First-principles data

isolated Sn adatom on the bare GaAs(110) surface, unreacted with the surface by rev-vdW-DF2 (remark: the same calculation in r2SCAN+rVV10 missed its lab check; the program warned about an electronic state) → binding energy against the free atom (positive if bound) 2.68 eV
single Re adatom on 1L-MoS2, unreacted with the surface by r2SCAN+rVV10 (remark: this method missed its lab check; the intact adatom is only metastable) → binding energy against the free atom (positive if bound) 1.69 eV
single Ni adatom on hydroxylated monoclinic HfO2(-111), with 2.3 terminal OH and 2.3 bridging OH per nm², unreacted with the surface by GGA-PBEsol (remark: the same calculation in r2SCAN+rVV10 missed its lab check) → binding energy against the free atom (positive if bound) 3.42 eV
Zn/β-Mo2N(001) (single adatom, clean surface), unreacted with the surface by r2SCAN+rVV10 (remark: this method missed its lab check; the slab's magnetism may be an artefact) → binding energy against the free atom (positive if bound) 1.80 eV